Simulation summary

- tetragonal ordered In0.5Ga0.25Al0.25Se (space group I-4, no. 82), at the lattice parameters of In2GaAlS4: PBEsol calculated electronic band gap 0.70 eV
- trigonal W2TiMoTe8 (space group P3m1, no. 156), ε_[1-100] = +0.8%, uniaxial: mBEEF calculated electronic band gap 0.00 eV
- Sn2Zn2SeTe3 (space group P3m1): HSE06 calculated electronic band gap 1.02 eV
- triclinic C4H12F4O2Te2Pb2 (space group P-1, no. 2), P = 4.5 GPa: HSE06 calculated electronic band gap 4.14 eV